* Hf5ZrCO2 (Cm): GGA-PBEsol ΔEf -1.43 eV per atom
* Ba4Au3 (C2/m): GGA-PBEsol ΔEf -0.56 eV per atom